DFT results

DD-RSH-CAM gives a Pd atom occupying an Al lattice site in ordered Ga0.125Al0.875N in Cm, monoclinic (chemically ordered alloy, 2a site, 4 N neighbors, mean bond length 1.90 Å) a Pd–N nearest-neighbour bond length for charge -1 of 2.13 Å, a displacement of Pd from the lattice site in charge state -1 of 0.04 Å, a Pd–N nearest-neighbour bond length for charge -2 of 2.17 Å, a displacement of Pd from the lattice site in charge state -2 of 0.25 Å, a Pd–N nearest-neighbour bond length for charge -3 of 2.20 Å and a displacement of Pd from the lattice site in charge state -3 of 0.40 Å.